First-principles data

Within PBE+U, CsRb2Ni2F7 (space group I4/mmm) is found to have a formation energy per atom of -2.67 eV per atom.